{"formula": "monoclinic C13H20O4", "sg": "C2, no. 5", "xc": "r²SCAN+rVV10", "electron effective mass for density of states calculations [m_e]": 14, "CB effective density of states at 300 K [cm^-3]": 1.3e+21, "energy separation to the next conduction band [eV]": 0.04, "hole mass [m_e]": 7.2, "hole DOS mass m_dh [m_e]": 6.5, "effective density of states at the valence band edge at 300 K [cm^-3]": 4.2e+20}